Computed values

[RPBE] Al monovacancy diffusion within the plane of the Σ3(112)[1-10] STGB in RuAl (CsCl prototype) (remark: not checked against measurements; not relaxed in its magnetic state): segregation energy from the same defect in bulk RuAl (negative if bound) = -1.11 eV